Si52N56H16 model of Si-rich a-SiN:H with 13% hydrogen content, reaction Si-H + H2 → Si-H + H2 of one molecule with one Si-H bond, for one typical 1.49 Å Si–H bond, with the attacked Si bonded to 1 H, 1 N and 2 Si, and the leaving H to 1 Si by r2SCAN+rVV10 (remark: the glass is a bond-switching model) => ZPVE contribution to the reactant-complex energy (w.r.t. the infinitely separated molecule and glass) 0.15 eV
borosilicate glass with four B to 15 Si (modelled as Si30B8O72), reaction Si-O + NH3 → Si-NH2 + H-O of one molecule with one Si-O bond, at one 1.61 Å bond picked as typical, with the attacked Si bonded to 4 O, and the leaving O to 2 Si at an angle of 144° to the bond by r2SCAN+rVV10 (remark: the glass is a bond-switching model) => ZPVE contribution to the reactant-complex energy (w.r.t. the infinitely separated molecule and glass) 0.03 eV, zero-point energy correction to the transition-state energy relative to the free gas and the empty glass 0.00 eV, ZPVE contribution to the reaction energy ΔE_r (w.r.t. the gas-phase reactant and guest-free glass) 0.08 eV